Calculated properties

When a Ga atom (with a share of the trapped electrons; neighbours O at 1.93, 1.95 and 1.97 Å; nearest metal Zn at 2.60 Å; 1.29 Å from the defect) at an O vacancy (charge 0; the missing O was bonded to 2 Ga and 1 Zn; nearest metals Ga at 1.3 Å, Zn at 1.8 Å, Ga at 2.4 Å, Ga at 2.9 Å and Zn at 3.5 Å) in a-GaZnO (Ga:Zn = 5:1) is calculated with r2SCAN (remark: not checked against measurements; a learned potential made the glass; with the core hole its sign may differ), the initial-state Ga 1s binding-energy shift (relative to its element's mean in the defect-free film) is -0.24 eV and the initial-state Ga 1s binding-energy shift (relative to the same atom without the defect) is 0.10 eV. We ran r2SCAN on a Ga atom (bonded to 4 O; 3.92 Å from the defect) at an O vacancy (charge 0; the missing O was bonded to 2 In and 2 Ga; nearest metals In at 1.8 Å, Ga at 2.1 Å, Ga at 2.1 Å, In at 2.6 Å and Ga at 3.3 Å) in a-InGaO (In:Ga = 1:2) (remark: not checked against measurements; a learned potential made the glass; with the core hole its sign may differ) and found that its initial-state Ga 1s binding-energy shift (relative to its element's mean in the defect-free film) is 0.09 eV and its initial-state Ga 1s binding-energy shift (relative to the same atom without the defect) is 0.09 eV. When a Ga atom (neighbours O at 1.83, 1.83, 1.85 and 1.88 Å; nearest metal Ga at 2.88 Å; 1.93 Å from the defect) at an O vacancy (charge +2; the missing O was bonded to 2 Ga and 1 Zn; nearest metals Ga at 1.9 Å, Ga at 2.2 Å, Zn at 2.5 Å, Ga at 3.4 Å and Ga at 3.5 Å) in a-GaZnO (Ga:Zn = 2:1) is calculated with r2SCAN (remark: not checked against measurements; a learned potential made the glass; without the cell's charged background, about 0.2 eV higher per unit of positive charge; with the core hole its sign may differ), the initial-state Ga 1s binding-energy shift (relative to its element's mean in the defect-free film) is 0.59 eV and the initial-state Ga 1s binding-energy shift (relative to the same atom without the defect) is 0.70 eV.